Calculated properties

Calculations on Cd7Zn24GaPTe31 in R3m, no. 160 with HSEsol yield a net magnetic moment of 0.0 μB/atom.
With r2SCAN meta-GGA, we obtain for Nb4MnGaSi2 in I4/mcm, no. 140 a net magnetic moment of 0.0 μB/atom.
Calculations on Ba4GeP4 in P-43n, no. 218 with r2SCAN+rVV10 yield a net magnetic moment of 0.0 μB/atom.
With r2SCAN+rVV10, we obtain for rock-salt ScP a net magnetic moment of 0.0 μB/atom.
With r2SCAN meta-GGA, we obtain for V4Mo3Tc in I4/mmm a net magnetic moment of 0.0 μB/atom.
With B3LYP, we obtain for Bi5AlTiSi5O21 in P1, no. 1 a net magnetic moment of 0.0 μB/atom.
Calculations on LaYGe2O7 in Imma, no. 74 with r2SCAN meta-GGA yield a net magnetic moment of 0.0 μB/atom.
With r2SCAN meta-GGA, we obtain for CoNi2 in Cmcm, no. 63 a net magnetic moment of 1.1 μB/atom.
Calculations on La7BiNi8O16(O2)8 in P1, no. 1 with r2SCAN+U yield a net magnetic moment of 0.0 μB/atom.
Calculations on TlMgF3 in Fd-3m, no. 227 with r2SCAN meta-GGA yield a net magnetic moment of 0.0 μB/atom.
Calculations on AgMg2GaSe4 in Pmn21 with r2SCAN meta-GGA yield a net magnetic moment of 0.0 μB/atom.
With r2SCAN meta-GGA, we obtain for Sc2IF5 in Cmmm, no. 65 a net magnetic moment of 0.0 μB/atom.
Calculations on KBaBi(BO3)2 in R-3m with r2SCAN+rVV10 yield a net magnetic moment of 0.0 μB/atom.
Calculations on Sr3BiVO8 in R3m with r2SCAN meta-GGA yield a net magnetic moment of 0.0 μB/atom.
With r2SCAN meta-GGA, we obtain for SrGeO3 in P-1, no. 2 a net magnetic moment of 0.0 μB/atom.
Calculations on Cs2Ca6Au2SnSb3 in P4mm with r2SCAN+rVV10 yield a net magnetic moment of 0.0 μB/atom.